Ru [P6$_{3}$/mmc, #194], isolated 1.07 nm thick (0001) slab, thickness: 5 atomic layers, adsorbate: O (ordered, top side only), coverage: 7.9 atoms/nm² by PBEsol on rescaled r2SCAN geometries (remark: not checked against measurements) -> adsorption energy per O atom (against ½ O2, negative if bound, without zero-point energy) -2.97 eV